Crystal  Space group  System  Method  Remark  Result
Ba2In3Mg4Zn  P-4m2, No. 115  -  r²SCAN  -  closest Mg–In contact distance 2.86 Å; closest Mg–Zn contact distance 2.86 Å; closest Ba–In contact distance 3.78 Å
ScCr2Ga4  I4/mmm  -  r²SCAN  -  number of electrons in occupied 3d states per Sc atom 1.9; Sc 3d-band center vs. E_F (occupied states) -1.91 eV; number of electrons in occupied 3d states per Cr atom 5.0; Cr 3d-band center vs. E_F (occupied states) -2.57 eV; number of electrons in occupied 4s states per Ga atom 1.0; Ga 4s-band center vs. E_F (occupied states) -7.40 eV
ordered Sr0.5Ca0.5Ge2  Immm, No. 71  -  r²SCAN  -  plasma frequency ω_p 5.25 eV; RMS Fermi velocity 9.12 ×10⁵ m/s; resistivity–mean free path product (ρλ) 16.9 ×10⁻¹⁶ Ω m²; lowest free-carrier plasma energy 3.67 eV; ħω_p (max) 6.77 eV; resistivity–mean free path product along the best axis 11.3 ×10⁻¹⁶ Ω m²
Hf4SiAs  P4/mcc  -  r²SCAN  -  number of electrons in occupied 5d states per Hf atom 3.1; Hf 5d-band center vs. E_F (occupied states) -2.08 eV; number of electrons in occupied 3p states per Si atom 3.0; Si 3p-band center vs. E_F (occupied states) -3.61 eV; number of electrons in occupied 4s states per As atom 1.5; As 4s-band center vs. E_F (occupied states) -12.48 eV
AgBaBr4Cs  P21/m, No. 11  -  r²SCAN  -  non-SOC r2SCAN band gap 3.48 eV
AmBa2NaO6  Fm-3m, No. 225  -  r²SCAN  -  E above hull 10 meV atom⁻¹; cohesive energy of the solid 4.92 eV/atom; D_calc 6.93 g/cm^3; DFT+SOC formation energy -2.605 eV/atom
CoGaGe2  Cmcm, No. 63  -  r²SCAN  -  C11 184 GPa; C12 84.8 GPa; C13 78.6 GPa; C22 231 GPa; C23 72.1 GPa; C33 177 GPa
Ga2Y3Zn  P4/mmm, No. 123  -  r²SCAN  metallic, and in good metals electrons carry most of the heat  K/μ 1.67; longitudinal sound velocity v_L 4.67 km/s; transverse speed of sound 2.69 km/s; average speed of sound 2.99 km/s; Debye temperature θ_D 315 K; minimum phonon thermal conductivity 0.70 W/m-K
Np3O12Rb2Zr  R-3m, No. 166  -  r2SCAN+U  -  number of electrons in occupied 4d states per Zr atom 1.7; normalized first moment of the occupied Zr 4d projected density of states about the VBM -3.12 eV; number of electrons in occupied 2p states per O atom 4.6; normalized first moment of the occupied O 2p projected density of states about the VBM -1.99 eV
In2WO6  P212121  -  r²SCAN  -  bulk modulus 166 GPa
LaNi3Au2  P6/mmm  -  r²SCAN  -  formation energy per atom -0.33 eV/atom
Fe3NTa3  Fd-3m, No. 227  -  r²SCAN  -  total magnetic moment per atom 1.00 Bohr magnetons per atom
TlSnPS4  Pna21  -  r2SCAN+rVV10  -  number of electrons in occupied 3p states per P atom 2.8; number of electrons in occupied 3p states per S atom 4.5; normalized first moment of the occupied S 3p projected density of states about the VBM -2.86 eV
C2Cr4GeSn  P-6m2, No. 187  -  r²SCAN  -  maximum integrated spin magnetization within an atomic sphere 2.15 μ_B; energy difference E_non-AM − E_AM between the most stable non-altermagnetic and altermagnetic orders -15 meV per magnetic atom
ordered W0.75Mo0.25  Fm-3m, No. 225  -  r²SCAN  -  volume-normalised absorption cross-section of a small spherical particle in water over 400–700 nm 10 μm²/μm³; volume-normalised absorption cross-section of a small spherical particle in water over 700–1350 nm 5.1 μm²/μm³
HfSiTi  P-62m, No. 189  -  r²SCAN  -  interband part of Im ε(ω) at a photon energy of 0.5 eV 49; interband part of Im ε(ω) at a photon energy of 0.75 eV 34; interband part of Im ε(ω) at a photon energy of 1 eV 28; interband part of Im ε(ω) at a photon energy of 1.25 eV 35; interband part of Im ε(ω) at a photon energy of 1.5 eV 42; interband part of Im ε(ω) at a photon energy of 2 eV 19
F9Na2Rb3Sc  P-3m1, No. 164  -  r²SCAN  -  magnitude of C_Q(Sc) 0.985 MHz; highest Sc NQR frequency 0.211 MHz
ErCoSi  Pnma  -  r²SCAN  -  number of electrons in occupied 5d states per Er atom 2.3; Er 5d-band center vs. E_F (occupied states) -2.66 eV; number of electrons in occupied 3d states per Co atom 7.9; Co 3d-band center vs. E_F (occupied states) -1.88 eV; number of electrons in occupied 3p states per Si atom 3.1; Si 3p-band center vs. E_F (occupied states) -3.06 eV
C14H10F6N2  P-1  -  r2SCAN+rVV10 shifted to the HSE06 gap  -  static index of refraction (electronic only) 1.65; high-frequency relative permittivity 2.71; optical constant n at 589 nm 1.68; birefringence Δn at long wavelengths 0.266; birefringence at a wavelength of 589 nm 0.320; Abbe number 24
AuAsTe4  C2/m  -  r2SCAN+rVV10  -  avg. Bader charge (Au) -0.28 e; avg. Bader charge (As) 0.03 e; avg. Bader charge (Te) 0.06 e
SrMnTaO5  C2/c  -  r2SCAN+U  -  magnitude of the spin contribution to the manganese magnetic moment in the presence of SOC 3.20 μ_B
CoTiTe2  Cmce  -  r2SCAN+rVV10  -  formation energy per atom -0.55 eV/atom
Ba2GeNSn  P21/m, No. 11  -  r2SCAN+rVV10  -  bulk modulus 43 GPa
Cs2CdZnP2  Ibam  -  r2SCAN+rVV10 shifted to the HSE06 gap  -  refractive index n_a at 589 nm 3.43; refractive index at 589 nm for light polarized along b 2.95; index of refraction along c at a wavelength of 589 nm 3.41
InMo4Se8  F-43m, No. 216  -  r²SCAN  -  formation energy per atom -0.67 eV/atom
HfRh4TiZn2  P4/mmm, No. 123  -  r²SCAN  -  unscreened Drude ħω_p 2.59 eV; lowest plasmon energy 14.78 eV; plasmonic figure of merit −ε′/ε″ at 633 nm 0.10; solar energy absorption of an opaque layer 44 %; daylight transmission at 10 nm thickness 35 %; hyperbolic bandwidth 0.00 eV
GeLaSb  Cmcm, No. 63  -  r2SCAN+rVV10  -  C44 45.2 GPa; C55 62.8 GPa; C66 39.6 GPa
La5Se6Y  C2/m, No. 12  -  r2SCAN+rVV10  -  ρλ product along the least favorable axis 14.5 ×10⁻¹⁶ Ω m²
AlCa2FO3  P4/nmm, No. 129  -  r²SCAN  -  non-SOC r2SCAN band gap 4.45 eV
Y2Pt9Bi  P4/mmm  -  r²SCAN  -  ρλ product along the least favorable axis 23.8 ×10⁻¹⁶ Ω m²
La12Ni5Sn  Immm  119Sn Mössbauer spectrum  r²SCAN  -  isomer shift (IS) at the Sn site relative to CaSnO3 or SnO2 1.83 mm/s; QS(Sn) 0.37 mm/s; main component V_zz of the EFG tensor at Sn -4.21 ×10²¹ V/m²; η of the EFG at Sn 0.65
AgMg2Zr2  I4/mmm, No. 139  -  r²SCAN  -  reflectance dip wavelength 520 nm; reflectance at the local minimum of the reflection spectrum 58 %